{"formula": "amorphous In-Ga-Zn oxide (In:Ga:Zn = 10:1:1)", "case": "In atom (bonded to 5 O; 2.26 Å from the defect) at an O vacancy holding one H (charge -1; as H on metal; the missing O was bonded to 4 In; nearest metals In at 2.2 Å, In at 2.2 Å, In at 2.2 Å, In at 2.3 Å and In at 3.6 Å)", "xc": "DFT (r2SCAN)", "remark": "not checked against measurements; a learned potential made the glass; it may ionize in a larger cell; metals trap two of the electrons, and in HSE06 such forms are almost never as stable as charge +1; without the cell's charged background, about 0.2 eV higher per unit of positive charge; with the core hole its sign may differ", "initial-state In 1s core-level shift (CLS) from the mean In binding energy in the defect-free film [eV]": -0.21, "initial-state contribution to the In 1s binding energy shift, referenced to the same atom with no defect present [eV]": -0.17}
{"formula": "cubic CoSi", "sg": "P213, cubic", "case": "free-standing [100] nanowire (d = 0.65 nm), 14-atom Co7Si7 repeat unit, axial transport at 300 K", "xc": "PBEsol on rescaled r2SCAN geometries", "remark": "not checked against measurements; partly reconstructed from the ideal cut", "ballistic conductance G with a rigid -0.2 eV shift of the Fermi level [G₀]": 2.41, "ballistic conductance G with a rigid -0.1 eV shift of the Fermi level [G₀]": 2.35, "ballistic conductance G with a rigid +0.1 eV shift of the Fermi level [G₀]": 2.33, "ballistic conductance G with a rigid +0.2 eV shift of the Fermi level [G₀]": 2.17}
{"formula": "bare TiN(100)", "case": "reaction Et2S2 → C2H5S* + C2H5S* (Et2S2 = diethyl disulfide), 1.16 nm² cell, gas at 10 Pa", "xc": "transition-state theory on rev-vdW-DF2//r2SCAN+rVV10", "remark": "this method missed its lab check on sticking probabilities; an upper limit; no saddle was found", "log10 of the net rate per site in s⁻¹ at 150 °C, ignoring competing reactions": 4.4, "log10 of the net rate per site in s⁻¹ at 250 °C, ignoring competing reactions": 4.3, "log10 of the net rate per site in s⁻¹ at 350 °C, ignoring competing reactions": 4.3, "log10 of the net rate per site in s⁻¹ at 450 °C, ignoring competing reactions": 4.1}
{"formula": "amorphous SiBCN network in which 8% of the atoms are hydrogen (simulation cell Si28B24N54C8H10)", "case": "reaction B-C + H2 → B-H + H-C of one molecule with one B-C bond, at one 1.57 Å bond picked as typical, with the attacked B bonded to 2 N and 1 C, and the leaving C to 2 B and 2 Si at angles of 108°, 113° and 114° to the bond, in the product", "xc": "r2SCAN+rVV10", "remark": "the glass is a bond-switching model", "B(attacked)–C(leaving) distance [Å]": 2.87, "interatomic distance from the attacked B center to the attacking H of the reacting molecule [Å]": 1.19, "H–H separation between the attacking and transferring atoms of the molecule [Å]": 2.57, "separation between the departing carbon and the hydrogen being transferred [Å]": 1.07}